crystal	symmetry	system	method	remark	result
LaTaO$_{4}$	Cmc2$_{1}$	$\mathrm{V_{La}}$ center	r²SCAN with HSE06 band edges	further charges may be stable; The perfect crystal gains by a distortion that a defect or a carrier set off in the larger supercell, so it is probably unstable at 0 K, and these numbers are for the undistorted form	ZPL energy for electron capture by the -2 charge state 3.43 eV; d$_{FC}$ (electron capture, initial charge state -2) 1.48 eV; mean phonon energy E$_{ph}$ for capture of an electron by the -2 charge state 56 meV; classical electron capture barrier for charge state -2 0.64 eV; luminescence peak if a centre of charge -2 captures an electron radiatively 1.94 eV; emission bandwidth at 300 K for electron capture by a center of charge -2 0.76 eV
Ga$_{3}$AlN$_{4}$	Cm	$\mathrm{N_{i}}$ center	r²SCAN with HSE06 band edges	-	ZPL position for hole capture by a center of charge 0 2.10 eV; structural relaxation energy after a defect of charge 0 captures a hole 1.03 eV; E$_{em}$ (radiative h⁺ capture, initial charge 0) 1.07 eV; photoluminescence linewidth at 300 K for recombination of a valence-band hole with the defect in charge state 0 0.72 eV
yavapaiite-type BaGe(PO$_{4}$)$_{2}$	-	$\mathrm{K_{Ba}}$ center	r²SCAN with HSE06 band edges	further charges may be stable	ZPL energy for electron capture by the 0 charge state 5.23 eV; d$_{FC}$ (electron capture, initial charge state 0) 1.34 eV; mean phonon energy E$_{ph}$ for capture of an electron by the 0 charge state 84 meV; Huang–Rhys factor (lower bound) for electron capture in the 0 charge state 15.9; classical electron capture barrier for charge state 0 2.83 eV; luminescence peak if a centre of charge 0 captures an electron radiatively 3.89 eV
CaZnOS	P6$_{3}$mc	$\mathrm{V_{S}}$ center	r²SCAN with HSE06 band edges	-	ZPL energy for electron capture by the +2 charge state 2.10 eV; d$_{FC}$ (electron capture, initial charge state +2) 0.98 eV; mean phonon energy E$_{ph}$ for capture of an electron by the +2 charge state 29 meV; Huang–Rhys factor (lower bound) for electron capture in the +2 charge state 33.4; classical electron capture barrier for charge state +2 0.32 eV; luminescence peak if a centre of charge +2 captures an electron radiatively 1.12 eV
Ca$_{3}$WO$_{6}$	R$\bar{3}$	$\mathrm{N_{O}}$ center, 18f lattice site located at 0.03, 0.18, 0.9	r²SCAN with HSE06 band edges	-	ZPL energy for electron capture by the 0 charge state 2.94 eV; d$_{FC}$ (electron capture, initial charge state 0) 1.38 eV; mean phonon energy E$_{ph}$ for capture of an electron by the 0 charge state 57 meV; Huang–Rhys factor (lower bound) for electron capture in the 0 charge state 24.0; classical electron capture barrier for charge state 0 0.44 eV; luminescence peak if a centre of charge 0 captures an electron radiatively 1.56 eV